DFT results

Compound  Case  Method  Remark  E(adsorbed products) − E(separated reactants) [eV]
a-MoO3:OH (4.1 nm⁻², Mo native-oxide model) after MoOF4 chemisorption, O-H* + MoOF4 → O-MoOF3* + HF  reaction MoOF3* + H2 → MoHF3(OH)*, 1.46 nm² supercell  HSE06-D3(BJ)//r²SCAN+rVV10  not checked against measurements; one patch of a glass that a learned potential made; the precursor's own reaction is doubtful  1.02
clean Cu(111)  reaction Ru(tmm)(CO)3 → Ru(tmm)(CO)2* + CO* (Ru(tmm)(CO)3 = tricarbonyl(trimethylenemethane)ruthenium) at a full inhibitor layer of p-toluidine (bound by toluidine → C7H8N* + ½ H2; 4.0 per nm²), 1.48 nm² supercell  r²SCAN+rVV10  not checked against measurements; a surface atom is drawn up, over an unknown barrier; the inhibitors move aside, over an unknown barrier  1.26
a-SiO2 with a surface OH coverage of 4.1 per nm²  reaction [C2H3O2]* + CoCp(CO)2 → [C2H3O2]Co(C5H5)(CO)* + CO (CoCp(CO)2 = dicarbonyl(cyclopentadienyl)cobalt) at a full inhibitor layer of acetic acid (bound by AcOH + OH* → C2H3O2* + H2O; 3.4 per nm²), less one molecule per cell,, 1.45 nm² supercell  r²SCAN+rVV10  not checked against measurements; one patch of a glass that a learned potential made; the slab has a lower form  0.98
a-HfO2 with a surface OH coverage of 6.7 per nm²  reaction Hf(NMe2)4 → HfC8H24N4(H)* (in which the surface's O-H bond parts, with what it took from the surface in brackets; Hf(NMe2)4 = tetrakis(dimethylamido)hafnium) at a full inhibitor layer of butanoic acid (bound by nPrCOOH + OH* → C4H7O2* + H2O; 5.0 per nm²), 1.19 nm² supercell  HSE06-D3(BJ)//r²SCAN+rVV10  not checked against measurements; a product has no bond to the surface, and might desorb; a surface atom is drawn up, over an unknown barrier; one patch of a glass that a learned potential made  2.62